| Crystal | Symmetry | Case | Functional | Remark | Result | observed |
|---|---|---|---|---|---|---|
| KSH | P2₁/m, no. 11 | - | r²SCAN+rVV10 | - | static dielectric constant used in the polaron calculation 5.5; mean longitudinal optical phonon energy ħω_LO 25 meV | - |
| K₂SiTe₅ | I4/mcm, no. 140 | neutral Te vacancy, Te-rich chemical potentials | r2SCAN | - | formation energy 0.52 eV | - |
| AlSiTe | R3̄m, no. 166 | interstitial Mg | the study of a defect (r²SCAN+rVV10, against HSE06's band edges) | - | defect formation energy at mid-gap under the most favorable growth conditions 2.75 eV; interstitial E_f at E_F = E_g/2 (elemental chemical potential) 1.46 eV | - |
| sodium copper selenide NaCu₃Se₂ | C2/m, no. 12 | - | HSE06 | - | calculated band gap 0.70 eV | - |
| magnesium cadmium selenide MgCd₂Se₃ | Imm2, no. 44 | - | G0W0 with spin-orbit coupling | - | calculated band gap 2.49 eV | - |
| SrZnBi₂ intermetallic | I4/mmm, no. 139 | interstitial B | r²SCAN+rVV10 | sensitive to the k-mesh, with the framework broken | interstitial boron binding energy -2.75 eV | - |
| Al₇₂PoO₇₁N₂₄ | Cm, no. 8 | - | r2SCAN | - | E_form -2.70 eV atom⁻¹ | - |
| hafnium aluminum carbide Hf₃Al₃C₅ | P6₃/mmc, no. 194 | - | r2SCAN | - | magnetic moment per atom 0.00 Bohr magnetons per atom | - |
| lanthanum scandium tantalum oxide LaSc₁₅Ta₁₆O₆₄ | C2, no. 5 | - | HSE06 | - | calculated energy gap including spin-orbit interaction 5.76 eV | - |
| titanium tin oxide TiSn₃O₈ | Immm, no. 71 | - | HSE06+D3 | - | calculated band gap 3.92 eV | - |
| Y₅Co₅Ga intermetallic | Cmcm, no. 63 | - | r2SCAN | - | maximum on-site magnetic moment 1.45 Bohr magnetons; magnetization 0.00 T; abs(P(E_F)) 0.00 %; ferromagnetic stabilization energy relative to the lowest competing magnetic order -7 meV per magnetic atom | - |
| strontium lead sulfide SrPb₃S₄ | R3̄m, no. 166 | - | r²SCAN+rVV10 | - | atomic volume 26.6 Å^3/atom | - |
| zirconium aluminum carbide Zr₄AlC₃ | P6₃/mmc, no. 194 | copper dissolved at low concentration | r2SCAN | - | Cu solution enthalpy 0.86 eV; Cu dissolution enthalpy under solute-saturated conditions 1.20 eV; lattice volume change per dissolved copper atom -1.2 Å^3; enthalpy of solution at saturation relative to that from the pure element 0.34 eV | - |
| ZnAl₄As₄Se | R3m, no. 160 | - | r2SCAN | - | magnetic moment per atom 0.00 Bohr magnetons per atom | - |
| foordite SnNb₂O₆ | - | - | HSE06 | - | calculated direct band gap 2.57 eV; calculated energy gap including spin-orbit interaction 2.45 eV | optical gap 2.3 eV (powder, diffuse reflectance) |
| Ti₂VMo₂ intermetallic | R3̄m, no. 166 | (112̄0) face | the study of adsorption in BEEF-vdW (on RPBE's structures) | - | σ_BEEF-vdW(ΔE_ads(H)) 0.06 eV | - |